Calculated properties

We ran vdW-DF-cx on a (11-20)-oriented slab of LaNiSi2 (ca. 8 Å thick, in the ordered crystal's own setting, outermost La sites occupied by Y) and found that its work function φ is 3.97 eV.

We ran PBEsol+DMFT on a (1 1 0)-oriented surface of Ti2NbZn3 [P4/mmm] (thickness t = 6.0 Å) and found that its largest long-lived d-shell local moment in the paramagnetic state is 0.855 Bohr magnetons, its highest instantaneous on-site magnetic moment of the d electrons is 1.920 Bohr magnetons and its quasiparticle mass enhancement factor m*/mb is 1.524.

When Ti-site Cd in orthorhombic perovskite BaTiO3 (1 out of 8) is calculated with r2SCAN+D3(BJ)-ATM (remark: doubtful: the moment doesn't fit the electron count, so bands are partly filled on this k-mesh), the calculated maximum bandgap in the neighbourhood of the Fermi energy is 2.434 eV and the calculated energy gap between occupied and unoccupied states is 0.000 eV. Experiment gives undoped BaTiO3 (P4mm) a band gap of 3.25 eV.

We ran DFT-r2SCAN on the (110) surface of HfTiSi4 [F222] (4.2 Å film) (remark: doubtful: it includes the strain energy of another functional's geometry) and found that its γ_surf is 1.94 J/m^2.

When Zr substituting for Y (site 1 of 3) in Y7Rh3 [P63mc] (1 in 28) is calculated with PET-OMat-S (machine-learned potential), the substitution energy is 0.25 eV.

We ran DFT-HSE06 on MgHgZn6S4Se4 [Fmm2] and found that its ΔEf is -0.90 eV per atom.

We ran BEEF-vdW on Ti-site Mo in TiNb2Cu [P4mm] (1 out of 8) and found that its density of states within about 0.4 eV of the Fermi energy is 1.022 states/eV per atom.

When a neutral V vacancy (8-fold site) in V3O7 [Pmmn] (40-atom cell, O-rich) is calculated with DFT (LDA) (remark: doubtful: it includes the strain energy of another functional's geometry), the E_form is -0.26 eV.

When N-site C in LiCa2NSe [P4/mmm] (1 out of 8) is calculated with GAM (remark: doubtful: it includes the strain energy of another functional's geometry), the substitution energy is 3.67 eV.

We ran DFT-PBEsol on a (1 0 0)-oriented surface of Ca4BiTe2Br [I4/mmm] (thickness t = 12.5 Å) and found that its γ_surf is 0.36 J/m^2.

We ran MACE-MPA-0 (machine-learned potential) on a neutral Te vacancy in Cu3NbSe3Te [R3m] (32-atom cell, from the pure elements) and found that its E_form is 2.80 eV.

When MgTiIrAl [F-43m] is calculated with r2SCAN+SOC, the ΔEf is -0.73 eV per atom.

We ran DFT (LDA) on a (1 1 0)-oriented surface of NiCuAl2 [Fm-3m] (thickness t = 6.2 Å) and found that its work function φ is 4.89 eV.

When a neutral interstitial Li atom in Ba3InSe4Cl [I4/mcm] (36-site supercell, all Δμ = 0 relative to the elemental phases) is calculated with DFT-HSE06 (remark: doubtful: it includes the strain energy of another functional's geometry), the E_form is 0.50 eV.

When the (010) surface of CsPdBr3 [C2/m] (16.1 Å film) is calculated with DFT-PBEsol, the ionization potential (IP) is 6.07 eV.

When a (1 0 0)-oriented surface of CaRu2CP [Cmcm] (thickness t = 7.5 Å) is calculated with mBEEF, the density of states within about 0.2 eV of the Fermi energy is 0.500 states/eV per atom.

When Cd2Hg2ZnSe5 [I-4m2] is calculated with HISS, the calculated minimum vertical band gap is 1.091 eV.

When a (1 1 0)-oriented surface of Zr3CAs [Cmcm] (thickness t = 13.3 Å) is calculated with DFT-PBEsol, the γ_surf is 2.46 J/m^2.

We ran r2SCAN+D3(BJ) on MnTa2S6 [C2/m] and found that its cell volume per atom is 19.2 Å3/atom.

When Hf3Zr2TiAg6 [Cmm2] is calculated with DFT (LDA), the cell volume per atom is 17.9 Å3/atom.

When the (100) surface of Ir8Co [I4/mmm] (16.1 Å film) is calculated with DFT-PBEsol, the magnetic moment is 0.10 μB/atom.

When a (1 1 0)-oriented surface of YAu3Ga2 [C2/m] (thickness t = 8.5 Å) is calculated with DFT-HSE06, the calculated VBM–CBM gap is 0.00 eV.

We ran BEEF-vdW on Ca4PtBiO [I4mm] and found that its density of states within about 0.4 eV of the Fermi energy is 0.331 states/eV per atom.

When a (0 1 0)-oriented surface of ScIn2N3 [Immm] (thickness t = 4.6 Å) is calculated with DFT-HSE06, the γ_surf is 0.93 J/m^2.

When a (11-20)-oriented surface of AuInSb [P3m1] (thickness t = 10.1 Å) is calculated with DFT-r2SCAN, the γ_surf is 0.60 J/m^2.

When B2 PdCu [Pm-3m] is calculated with r2SCAN+SOC, the density of states within about 0.4 eV of the Fermi energy is 0.971 states/eV per atom.

When a (0 1 0)-oriented surface of BaSnS3 [Pnma] (thickness t = 3.9 Å) is calculated with r2SCAN+D3(BJ), the ionization potential (IP) is 6.60 eV.

When a neutral Au vacancy (site 3 of 7) in Au12In3Bi [Amm2] (32-atom cell, from the pure elements) is calculated with DFT-PBEsol, the E_form is 0.27 eV.

We ran DFT (LDA) on a (1 1 0)-oriented surface of LiHTe [Pmc2_1] (thickness t = 7.4 Å) and found that its electron affinity (EA) is 2.66 eV.

When MgAl2Se4 [I-42m] is calculated with PET-OMat-S+D3(BJ) (machine-learned potential), the bulk modulus B is 41 GPa.

When Pt-site Hf in 1T-PtS2 [P-3m1] (1 out of 9) is calculated with PET-OMat-S (machine-learned potential) (remark: doubtful: it includes the strain energy of another functional's geometry), the substitution energy is -2.93 eV.

We ran DFT-HSE06 on Sc4Ta3NbO16 [C2] and found that its calculated VBM–CBM gap is 5.02 eV.